First-principles data

At the PET-MAD-S 1.6+D3(BJ) (machine-learned potential) level, In2Ga6Se7S (space group P3m1) shows a bulk elastic modulus of 34 GPa.